## entrance-channel complex of the gas-phase MoOCl3 + HCOOH → MoO(HCOO)Cl2 + HCl protolysis, spin doublet
ωB97X-D3(BJ) results
r(H–Cl) for the bond made in the reaction: 2.03 Å
bond order (Mayer) of the H–Cl bond formed on going from reactants to products: 0.17

## the transition state of the gas-phase protolysis WO2Cl2 + CH3CH(CH3)OH → WO2(CH3CH(CH3)O)Cl + HCl, singlet path
ωB97X-D3(BJ) results
r(H–Cl) for the bond being formed: 1.46 Å
Mayer bond order of the incipient H···Cl bond: 0.64

## pre-reactive complex in the gas-phase reaction of InCl3 with CH3C(O)OH forming In(CH3C(O)O)Cl2 and HCl, multiplicity = 1
ωB97X-D3(BJ) results
r(H–Cl) for the bond made in the reaction: 2.08 Å
bond order (Mayer) of the H–Cl bond formed on going from reactants to products: 0.16

## entrance-channel complex of the gas-phase Hf(NH2)3Cl + NH3 → Hf(NH2)4 + HCl protolysis, multiplicity = 1
ωB97X-D3(BJ) results
r(H–Cl) for the bond made in the reaction: 3.10 Å
bond order (Mayer) of the H–Cl bond formed on going from reactants to products: 0.00

## gas-phase proton-transfer reaction WCl4I + HI → WCl3I2 + HCl
ωB97X-D3(BJ) results
distance between the newly bonded H and Cl atoms in the second product: 1.28 Å
BO_Mayer(H–Cl) of the new bond in product 2: 0.99

## entrance-channel complex of the gas-phase ReCl5 + CH3OH → Re(CH3O)Cl4 + HCl protolysis, triplet spin state
ωB97X-V results
r(H–Cl) for the bond made in the reaction: 2.58 Å
bond order (Mayer) of the H–Cl bond formed on going from reactants to products: 0.03

## transition state for the gas-phase protolysis reaction BHCl2 + H2 → BH2Cl + HCl, on the singlet surface
ωB97X-D3(BJ) results
r(H–Cl) for the bond being formed: 1.50 Å
Mayer bond order of the incipient H···Cl bond: 0.50

## transition state for the gas-phase protolysis reaction SiCl4 + CH3SH → SiCl3SCH3 + HCl, on the singlet surface
ωB97X-D3(BJ) results
r(H–Cl) for the bond being formed: 1.71 Å
Mayer bond order of the incipient H···Cl bond: 0.32

## the transition state of the gas-phase protolysis MoCl5 + CH3CH2OH → Mo(CH3CH2O)Cl4 + HCl, doublet path
ωB97X-D3(BJ) results
r(H–Cl) for the bond being formed: 1.46 Å
Mayer bond order of the incipient H···Cl bond: 0.63